## ordered AlIn0.5Ga0.5Se3 [No. 146], P = 6 GPa
HSE06@PBE results
computed band gap: 1.42 eV

## RuNb2N3 [P-3m1]
TPSS results
density of states within about 0.2 eV of the Fermi level: 0.348 states/eV per atom

## Si2CGe [Pmn21], +1.5% biaxial strain in the (001) plane, other dimensions held
TPSS results
computed band gap: 0.00 eV

## K2CuBiCl6 [Fm-3m]
SevenNet-l3i5 (machine-learned potential) results
remark: without LO-TO splitting
highest zone-center phonon frequency: 260 cm-1

## MgSc2ZrO6 [P21/c]
DFT-PBEsol results
volume: 11.0 Å³/atom

## ZrSi3O8 [No. 156]
SevenNet-l3i5+D3(BJ) (machine-learned potential) results
formation energy: -2.79 eV/atom

## BiCl3 (bismuth chloride), isolated sheet
DFT (LDA) results
ionization energy: 7.89 eV

## 2H-SiC
PBE+D3 results
mean electron effective mass: 0.36 m_e
expt.: SiC (α, wurtzite, P63mc): electron mass 0.6 m_e